First-principles data

HSE06 run on zircon-type hafnium orthosilicate, point defect La_Hf, spin magnetic moments of 1 and 0 μB in charge states 0 and -1, respectively finished: mass-weighted displacement ΔQ between charge states 0 and -1 = 3.78 amu^½ Å, ΔR_max between charge states 0 and -1 = 0.45 Å
HSE06 run on O vacancy near the SiO2/Al0.25Ga0.75N interface, polar faces of Al0.25Ga0.75N, 2.7 Å inside the a-SiO2 layer, measured from interface 2 with the N-face (000-1) of Al0.25Ga0.75N, site bonded to 2 Si atoms (remark: one site in one model; includes a wider rearrangement of the stack; not converged with the cell's size; this method missed its lab check; includes rebonding) finished: mass-weighted displacement ΔQ between charge states +2 and 0 = 15.3 amu^½ Å
HISS run on baddeleyite (zirconium oxide), point defect Ni_Zr, μ_tot(q = +2) = 2 μB, μ_tot(q = +1) = 1 μB, q = +2 in a metastable atomic configuration (remark: the same atoms are lower as another defect) finished: mass-weighted displacement ΔQ between charge states +2 and +1 = 2.77 amu^½ Å, ΔR_max between charge states +2 and +1 = 0.18 Å
HISS run on 4H-silicon carbide, As_Si-V_Si, hexagonal and quasi-cubic Si sites, net spin 1 μB at charge -2 and 0 μB at charge -3, metastable configuration at charge -2 finished: mass-weighted displacement ΔQ between charge states -2 and -3 = 0.78 amu^½ Å, ΔR_max between charge states -2 and -3 = 0.07 Å